Simulation summary

According to PET-OMAD-S (machine-learned potential), orthorhombic Ti₂WPd₃Ge₃ (space group No. 38) has a formation enthalpy of -0.5 eV/atom.